PZT 50/50 in #99 / PBE / volume: 14 Å³ per atom